At the SevenNet-0 (machine-learned potential) level, CuK5O2Te (P4/mmm) shows a lowest Γ-point phonon frequency excluding acoustic modes (imaginary reported as negative) of 57.48 1/cm.
According to LDA, KBaBi (F-43m) has a lowest Γ-point phonon frequency excluding acoustic modes (imaginary reported as negative) of 84.19 1/cm and a linear birefringence (e-ray index minus o-ray index) of 0.000.
At the MACE-MPA-0 (machine-learned potential) level, LuPtSi (I41md) shows a lowest Γ-point phonon frequency excluding acoustic modes (imaginary reported as negative) of 65.21 1/cm.
At the PBEsol level, Cu6LuS8 (Fm-3m) shows a lowest Γ-point phonon frequency excluding acoustic modes (imaginary reported as negative) of 66.16 1/cm.
At the MACE-MPA-0 (machine-learned potential) level, BaCaY2O8 (Cm) shows a lowest Γ-point phonon frequency excluding acoustic modes (imaginary reported as negative) of 76.67 1/cm.
According to r²SCAN, Li2O8Ti3Zn (P213) (-0.8% biaxial strain in the (001) plane) has a lowest Γ-point phonon frequency excluding acoustic modes (imaginary reported as negative) of 97.58 1/cm, an average electronic part of the relative permittivity of 4.599 and an isotropically averaged refractive index n(λ → ∞) of 2.145.
At the EAM (force field) level, CoCu8 (I4/mmm) shows a lowest Γ-point phonon frequency excluding acoustic modes (imaginary reported as negative) of 138.0 1/cm.
According to PET-OMat-S (machine-learned potential), Ca2HfSe4 (P21/m) has a lowest Γ-point phonon frequency excluding acoustic modes (imaginary reported as negative) of -57.34 1/cm.